compound & case & theory & remark & result \\
\hline
α-cristobalite SiO$_{2}$(101) at a surface fluorine density of 4.9 nm⁻² & ligand transfer F* + In(CH3)3 → CH3* + InF(CH3)2, which hands CH3 to a top Si atom (originally bonded to 3 O and 1 F), 1.63 nm² cell & transition-state theory on RPBE//r2SCAN+rVV10 & r2SCAN+rVV10 missed its lab check on barriers & base-10 logarithm of the forward rate per unoccupied site in s⁻¹, from the gas at 1 Torr, 150 °C -19.4; base-10 logarithm of the forward rate per unoccupied site in s⁻¹, from the gas at 1 Torr, 250 °C -15.9; base-10 logarithm of the forward rate per unoccupied site in s⁻¹, from the gas at 1 Torr, 350 °C -13.4 \\
(2×1)-reconstructed Si(100) carrying one H on every dimer atom & etch step H2O2(g) → H2O (near the surface, with no covalent bond to it) + O (on its neighbour Si and the site's own Si), with the surface's Si-Si (the named bond) parted (the first reaction of H2O2 near the Si-Si back bond of (*Si)SiF3; once the site has reacted with 2 HF), 1.18 nm² cell & transition-state theory on HSE06-D3(BJ)//r2SCAN+rVV10 with a ωB97M-V cluster correction & r2SCAN+rVV10 missed its lab check on barriers; another bond may react more easily & base-10 logarithm of the forward rate per unoccupied site in s⁻¹, from the gas at 1 Torr, 25 °C -12.7; base-10 logarithm of the forward rate per unoccupied site in s⁻¹, from the gas at 1 Torr, 250 °C -6.6; base-10 logarithm of the forward rate per unoccupied site in s⁻¹, from the gas at 1 Torr, 600 °C -3.1; log10 of the rate constant (s⁻¹) from the adsorbed state at 25 °C -6.7; log10 of the rate constant (s⁻¹) from the adsorbed state at 250 °C 1.1; log10 of the rate constant (s⁻¹) from the adsorbed state at 600 °C 5.3 \\
hydroxylated β-Ga$_{2}$O$_{3}$(010) with 5.8 terminal and 5.8 bridging OH/nm² & reaction O-H* + GaMe3 → O-GaMe2* + CH4 (first ligand exchange), 1.37 nm² cell & transition-state theory on RPBE//r2SCAN+rVV10 & r2SCAN+rVV10 missed its lab check on barriers & log10 of the rate in s⁻¹ per unoccupied site for gas-phase reactant at 1 Torr crossing the barrier at 100 °C -13.6; log10 of the rate in s⁻¹ per unoccupied site for gas-phase reactant at 1 Torr crossing the barrier at 200 °C -10.8; log10 of the rate in s⁻¹ per unoccupied site for gas-phase reactant at 1 Torr crossing the barrier at 300 °C -9.0; log10 of the rate in s⁻¹ per unoccupied site for gas-phase reactant at 1 Torr crossing the barrier at 400 °C -7.7 \\
dimerized Si$_{0.5}$Ge$_{0.5}$(100)-2×1 with one H adsorbed at each end of every dimer & reaction Si-H* + MoO2Cl2 → Si-MoO2Cl* + HCl (ligand exchange on a hydrogen-ended surface), 1.22 nm² cell & transition-state theory on r2SCAN+rVV10 & not checked against measurements; one random arrangement of the alloy & log10 of the rate in s⁻¹ per unoccupied site for gas-phase reactant at 1 Torr crossing the barrier at 100 °C -9.8; log10 of the rate in s⁻¹ per unoccupied site for gas-phase reactant at 1 Torr crossing the barrier at 200 °C -7.5; log10 of the rate in s⁻¹ per unoccupied site for gas-phase reactant at 1 Torr crossing the barrier at 300 °C -5.9; log10 of the rate in s⁻¹ per unoccupied site for gas-phase reactant at 1 Torr crossing the barrier at 400 °C -4.8; log10 of the rate constant in s⁻¹ from the adsorbed state at 100 °C -3.4; log10 of the rate constant in s⁻¹ from the adsorbed state at 200 °C 0.0 \\
clean germanium (111) surface with a 2×2 array of adatoms & reaction SiH3CH3(g) → SiH2CH3* + H* (dissociative adsorption; SiH2CH3 goes to the Ge rest atom and H to the Ge adatom) at an adatom and the nearest rest atom (bare Ge and bare Ge), 1.66 nm² cell & transition-state theory on RPBE//r2SCAN+rVV10 & r2SCAN+rVV10 missed its lab check on barriers; a lower path may exist & log10 of the rate in s⁻¹ per unoccupied site for gas-phase reactant at 1 Torr crossing the barrier at 300 °C -8.7; log10 of the rate in s⁻¹ per unoccupied site for gas-phase reactant at 1 Torr crossing the barrier at 400 °C -7.1; log10 of the rate in s⁻¹ per unoccupied site for gas-phase reactant at 1 Torr crossing the barrier at 500 °C -6.0 \\
otherwise clean GaN(11$\bar{2}$0) surface & reaction H2(g) + CH3* → H* + CH4(g) (exchange with a surface group; the molecule's H atom bonds to the surface group's C atom, and the rest of the molecule stays on the surface) at a surface Ga atom, a neighbouring N bears H, 1.14 nm² cell & transition-state theory on r2SCAN+rVV10 & not checked against measurements & log10 of the rate in s⁻¹ per unoccupied site for gas-phase reactant at 1 Torr crossing the barrier at 700 °C -2.3; log10 of the rate in s⁻¹ per unoccupied site for gas-phase reactant at 1 Torr crossing the barrier at 900 °C -1.4; log10 of the rate in s⁻¹ per unoccupied site for gas-phase reactant at 1 Torr crossing the barrier at 1100 °C -0.7 \\
H-covered AlN(0001)-(2×2) surface with N adatoms & reaction In(CH3)3(g) + H* → In(CH3)2* + CH4(g) (exchange with a surface group; the molecule's C atom bonds to the surface group's H atom, and the rest of the molecule stays on the surface) at a surface N adatom, 1.00 nm² cell & transition-state theory on HSE06-D3(BJ)//r2SCAN+rVV10 & not checked against measurements; a higher saddle may lie on the way & log10 of the rate in s⁻¹ per unoccupied site for gas-phase reactant at 1 Torr crossing the barrier at 1100 °C -0.5; log10 of the rate in s⁻¹ per unoccupied site for gas-phase reactant at 1 Torr crossing the barrier at 1350 °C -0.2; log10 of the rate in s⁻¹ per unoccupied site for gas-phase reactant at 1 Torr crossing the barrier at 1600 °C 0.0; log10 of the rate constant in s⁻¹ from the adsorbed state at 1100 °C 7.4; log10 of the rate constant in s⁻¹ from the adsorbed state at 1350 °C 8.2; log10 of the rate constant in s⁻¹ from the adsorbed state at 1600 °C 8.8 \\
β-Si$_{3}$N$_{4}$(0001) with a mixed termination of 6.0 NH$_{2}$ nm⁻² and 6.0 NH nm⁻² & etch step (*N)2(*NH)SiH + H2O(g) → (*N)2SiH(OH)···*NH2 (H2O adding across the Si-N back bond (to *NH)), 1.50 nm² cell & transition-state theory on HSE06-D3(BJ)//r2SCAN+rVV10 & r2SCAN+rVV10 missed its lab check on barriers & log10 of the forward rate per vacant site (s⁻¹) from the gas at a reactant partial pressure of 1 Torr and 25 °C -18.0; log10 of the forward rate per vacant site (s⁻¹) from the gas at a reactant partial pressure of 1 Torr and 250 °C -9.5; log10 of the forward rate per vacant site (s⁻¹) from the gas at a reactant partial pressure of 1 Torr and 600 °C -4.8; log10 of the rate constant in s⁻¹ for reaction from the adsorbed state at 25 °C -14.1; log10 of the rate constant in s⁻¹ for reaction from the adsorbed state at 250 °C -3.0; log10 of the rate constant in s⁻¹ for reaction from the adsorbed state at 600 °C 2.8 \\